DFT results

With r2SCAN meta-GGA, we obtain for a (010)-oriented TlHfS$_{2}$F surface [P2$_{1}$/m] (7.3 Å thin film) a CBM depth below vacuum of 3.44 eV.
With HSE06+D3(BJ), we obtain for a free-standing 2D crystal of titanium tin selenide Ti$_{2}$Sn$_{3}$Se$_{10}$ [C2/m] (1 monolayer) (remark: doubtful: it includes the strain energy of another functional's geometry) a formation energy from the elements of -0.53 eV atom⁻¹.
With r2SCAN meta-GGA, we obtain for C substituting for N (site 4 of 4) in Zr3Ti4N7 [R-3m] (4.76% C) an electronic density of states near the Fermi level (within about 0.4 eV) of 0.373 states/eV per atom.
With HSE06 hybrid DFT, we obtain for a (10$\bar{1}$0)-oriented surface of La-Pd-Al compound La$_{2}$PdAl$_{6}$ [P$\bar{3}$m1] (10.5 Å thin film) an electronic density of states near the Fermi level (within about 0.2 eV) of 0.348 states/eV per atom.
Calculations on a neutral In self-interstitial (In$_{\mathrm{i}}$) in Sr-Pt-In compound SrPtIn$_{4}$ [P2$_{1}$/m] (24-site supercell, all Δμ = 0 relative to the elemental phases) with r2SCAN meta-GGA (remark: doubtful: it includes the strain energy of another functional's geometry) yield a formation enthalpy of 2.02 eV.
Calculations on CrPd4 [I4/m] with MS1 (remark: not the ground state) yield an electronic density of states near the Fermi level (within about 0.2 eV) of 1.046 states/eV per atom, a spin polarization near the Fermi level of 57.78 % and a highest spin moment of any atom of 3.281 μ_B.
Calculations on the (110) surface of Ti2CoCu [Fm-3m] (6.3 Å film) with DFT (PBEsol) yield a surface energy γ of 1.92 J/m^2.
Calculations on a (110)-oriented surface of calcium zinc germanide Ca$_{3}$Zn$_{2}$Ge$_{4}$ [C2/m] (11.7 Å thin film) with r2SCAN+SOC yield a calculated band gap of 0.00 eV.
With PET-OMAD-S (machine-learned potential), we obtain for a neutral Pd-on-Ga antisite (Pd$_{\mathrm{Ga}}$) in Sr-Mg-Pd-Ga compound SrMgPd$_{2}$Ga [I$\bar{4}$m2] (25-site supercell, all Δμ = 0 relative to the elemental phases) a formation enthalpy of 0.38 eV.
Calculations on the (001) surface of ScTiNi [Pnma] (14.7 Å film) with HSE06 hybrid DFT (remark: doubtful: it includes the strain energy of another functional's geometry) yield a surface energy γ of 1.97 J/m^2.
Calculations on the (010) surface of Cu2SiSeTe2 [Cmc21] (7.0 Å film) with r2SCAN meta-GGA yield a surface energy γ of 0.15 J/m^2.
Calculations on Ga$_{2}$BiSbO$_{8}$ [Cmmm] with HSEsol yield a calculated band gap of 1.54 eV.